{"formula": "Al₂Ga₂GeO₈", "sg": "No. 12", "case": "evaluated at temperature T = 300 K", "xc": "r2SCAN meta-GGA", "a-axis κ_ph within one 100 nm crystallite [W/m·K]": 6.1, "phonon thermal conductivity in the b direction inside one 100 nm grain [W/m·K]": 22, "lattice thermal conductivity κ_L of an individual 100 nm crystallite along the c axis [W/m·K]": 7.7}
{"formula": "Re₂SbO₆", "sg": "No. 15", "case": "conduction-band electrons", "xc": "HSE06 + SOC", "S at carrier concentration 1e+18 cm⁻³ and T = 900 K [μV K⁻¹]": -5, "S at carrier concentration 1e+19 cm⁻³ and T = 900 K [μV K⁻¹]": -5, "S at carrier concentration 1e+20 cm⁻³ and T = 900 K [μV K⁻¹]": -5, "S at carrier concentration 1e+21 cm⁻³ and T = 900 K [μV K⁻¹]": 2}
{"formula": "potassium iridium zinc hydride KIrZnH₆", "sg": "No. 149", "xc": "r2SCAN meta-GGA", "remark": "has imaginary modes; without LO-TO splitting", "ω_max(Γ) [cm^-1]": 2139}
{"formula": "ScNbCo2Sb2", "sg": "Pmn21", "xc": "r2SCAN meta-GGA", "maximum longitudinal piezoelectric coefficient e_33* [C m⁻²]": 0.80, "maximum longitudinal piezoelectric strain coefficient [pC/N]": 5.0, "maximum shear piezoelectric coefficient d [pC/N]": 8.9, "abs(d_h) [pC/N]": 0.8, "highest longitudinal piezoelectric coefficient g [mV m/N]": 20.5, "maximum thickness-mode electromechanical coupling coefficient k_t² [%]": 1.1}